First-principles data

K₂NaNb₃O₉ (No. 156)
functional: DFT (PBE)
ΔE_mix vs. R3m KNbO₃ and R3m NaNbO₃: 2.494 meV/atom